DFT results

crystal & space group & case & theory & remark & result \\
\hline
Ti3WCo2Ge3 & Amm2 & - & AM05 & - & mean density of states in a window of roughly ±0.2 eV centred on E_F 0.619 states/eV per atom \\
Ti4RuFe3 & I4/mmm & -1.5% biaxial strain in the (001) plane & DFT-r2SCAN & - & mean density of states in a window of roughly ±0.4 eV centred on E_F 0.318 states/eV per atom; strain energy 9.618 meV atom⁻¹; avg. in-plane stress (+ = tension) -7.273 GPa \\
ordered In0.5Ga0.25Al0.25P & R3m & +0.8% biaxial strain in the (0001) plane & DFT-PBEsol & - & harmonic average of the effective mass of holes over crystal directions 0.200 m_e; strain energy 1.349 meV atom⁻¹; avg. in-plane stress (+ = tension) 1.221 GPa \\
natrochalcite-type RbH3Cu2S2O10 & - & on the lattice of KH3Cu2S2O10 & DFT-HSE06 & - & magnetic moment per atom 0.11 μ_B/atom \\
C7H10N2O2 & P-1 & at 4 GPa & r2SCAN+D3(BJ) & - & lowest q = 0 optical phonon frequency ν_opt (minus sign if imaginary) 94.80 cm^-1 \\
TiMo2Si3C6 & P3m1 & - & PET-OMat-S (machine-learned potential) & without LO-TO splitting & highest-frequency Γ mode without LO–TO splitting 805 cm^-1 \\
rhombohedral BaBiO3 & - & +2.4% shear strain between [0001] and [11-20] & DFT-HSE06 & doubtful: the cells may differ in a second way, such as a distortion that only some of them made, so their differences needn't come from the stated change & average nearest-neighbor distance 2.248 Å; shortest Ba nearest-neighbour distance 2.706 Å; longest Ba–X distance (X = first-shell neighbor) 2.790 Å \\
Zr4RuCo & I422 & - & DFT-r2SCAN & - & mean density of states in a window of roughly ±0.2 eV centred on E_F 0.868 states/eV per atom \\